r2SCAN meta-GGA run on Rh6IrPt (P4/mmm) finished: mean Bader basin volume V_Bader of Rh = 13.4 Å3, mean Bader basin volume V_Bader of Ir = 15.2 Å3, mean Bader basin volume V_Bader of Pt = 15.9 Å3
r2SCAN meta-GGA run on cubic thallium dodecahydro-closo-dodecaborate (Fm-3) finished: incompressibility = 15 GPa